| Crystal | Symmetry | System | Theory | Result | experiment |
|---|---|---|---|---|---|
| tetragonal TaNbRu | I4mm, #107 | - | HSE06 hybrid DFT | calculated energy gap 0.00 eV | - |
| Tl2PdF3Br | Amm2 | - | GGA-PBEsol | incompressibility 22 GPa | - |
| tetragonal PbTiO3 | P4mm, #99 | +1.5% shear strain between [001] and [100] | DFT-LDA | average ε∞ 6.564; orientationally averaged refractive index in the long-wavelength limit 2.562 | unstrained PbTiO3 (P4mm): electronic permittivity 7 (300 K), refractive index 2.668 (ceramic, at 633 nm) |
| cubic Cs2AgPBr6 | Fm-3m, #225 | - | DFT-LDA | harmonic mean of the directional hole effective masses 0.372 m_0 | - |
| monoclinic Cu2HgCl2Br2 | C2, #5 | - | GGA-PBEsol | wavenumber of the lowest-lying optical phonon at the Brillouin zone centre (negative if imaginary) 28.84 cm-1 | - |
| rhombohedral HgZn3Se2Te2 | R3m, #160 | - | Stillinger-Weber (force field) | wavenumber of the lowest-lying optical phonon at the Brillouin zone centre (negative if imaginary) 37.40 cm-1 | - |
| tetragonal Rh2Ni3 | I4/mmm, #139 | - | r2SCAN meta-GGA | electronic DOS in a window of about ±0.2 eV centered on the Fermi energy 0.953 states/eV per atom; spin polarization near EF -57.38 %; maximum site-projected spin moment 0.936 Bohr magnetons | - |
| ScNbCo4 | F-43m | - | r2SCAN meta-GGA | V/N 12.6 Å³/atom | - |